First-principles data

Calculations on YNi5 (P6/mmm) with DFT (LDA) yield a magnetic moment of 0.24 μB per atom.
Calculations on the (110) FeCo2Pt surface (Pmmm) (8.4 Å slab) with DFT-PBE yield a magnetic moment of 1.67 μB per atom.
With DFT-r2SCAN, we obtain for MnFeP2 (Pmn2_1) a magnetic moment of 0.42 μB per atom.
With DFT-PBEsol, we obtain for a (11-20) film of CoPt (about 8 Å thick ({110} on the underlying cubic axes), with Ir for the outermost Co) a magnetic moment of 0.91 μB per atom.
Calculations on the (11-20) CdMnTe2 surface (P-3m1) (4.1 Å slab) with DFT (LDA) yield a magnetic moment of 1.25 μB per atom.
Calculations on the (010) CoPtNi surface (Imm2) (7.3 Å slab) with vdW-DF-cx yield a magnetic moment of 0.99 μB per atom.
Calculations on MnSn2 (I4/mcm) with DFT (LDA) yield a magnetic moment of 0.63 μB per atom.
With DFT-PBEsol, we obtain for the (100) surface of CaRuO3 (Pnma) (5.5 Å film) a magnetic moment of 0.00 μB per atom.
Calculations on the (100) surface of rutile VO2 (P42/mnm) (6.9 Å film) with DFT (LDA) yield a magnetic moment of 0.32 μB per atom.
Calculations on CuSiO3 (Cm) with PBE+D3 yield a magnetic moment of 0.14 μB per atom.
With DFT-PBEsol, we obtain for a thin film exposing the (110) face of PtFe (roughly 8 angstroms thick) a magnetic moment of 1.68 μB per atom.
Calculations on the (110) Fe3Sn surface (Fm-3m) (8.4 Å slab) with DFT (LDA) yield a magnetic moment of 1.74 μB per atom.
With DFT-r2SCAN, we obtain for the (0001) D019 Fe3Ga surface (4.1 Å slab) a magnetic moment of 1.99 μB per atom.
With DFT-PBE, we obtain for WVO4 (Cmmm) a magnetic moment of 0.36 μB per atom.
With DFT-PBE, we obtain for the (110) Fe3PtPd2 surface (P4/mmm) (7.7 Å slab) a magnetic moment of 1.70 μB per atom.
Calculations on a 2D slab of 2H-VS2 (2 ML) with vdW-DF yield a magnetic moment of 0.30 μB per atom.
With DFT-PBE, we obtain for Fe6As2P (P-6) a magnetic moment of 1.01 μB per atom.
With PBE+D3(BJ), we obtain for HfVS4 (P2/m) a magnetic moment of 0.17 μB per atom.
With DFT-PBE, we obtain for the (311) fcc Co surface (13.8 Å slab) a magnetic moment of 1.74 μB per atom.
With DFT-PBE, we obtain for the (11-20) Fe5Ni surface (R-3m) (3.9 Å slab) a magnetic moment of 2.53 μB per atom.
With LAK, we obtain for Fe2PdCo3Ni3 (P31m) a magnetic moment of 1.53 μB per atom.
With DFT-PBEsol, we obtain for the (110) RuRh2Co2 surface (I4/mmm) (7.5 Å slab) a magnetic moment of 0.75 μB per atom.
With WC, we obtain for Cd2Al3CrS8 (R-3m) a magnetic moment of 0.21 μB per atom.
With DFT (LDA), we obtain for the (11-20) surface of FeCo2 (P-6m2) (3.7 Å film) a magnetic moment of 2.11 μB per atom.
Calculations on Mn2CoNi (P4/mmm) with DFT-PBE yield a magnetic moment of 2.19 μB per atom.
Calculations on the (100) FeCoB2 surface (Pmn2_1) (7.5 Å slab) with WC yield a magnetic moment of 0.30 μB per atom.
With DFT-r2SCAN, we obtain for the (001) surface of RhCo (C2/m) (15.8 Å film) a magnetic moment of 1.38 μB per atom.
With DFT-PBE, we obtain for Na2MgMn3O8 (R-3m) a magnetic moment of 0.64 μB per atom.
Calculations on the (100) D022 VAl3 surface (5.6 Å slab) with DFT-PBEsol yield a magnetic moment of 0.11 μB per atom.
With DFT (LDA), we obtain for a 2D slab of Ni2SbPS6 (P31m) (2 ML) a magnetic moment of 0.00 μB per atom.
Calculations on the (10-10) FeSi surface (P6_3/mmc) (7.2 Å slab) with DFT-PBEsol yield a magnetic moment of 0.43 μB per atom.
Calculations on the (110) Heusler compound CrRu2Si surface (8.3 Å slab) with DFT-PBEsol (remark: not the ground state) yield a magnetic moment of 0.47 μB per atom.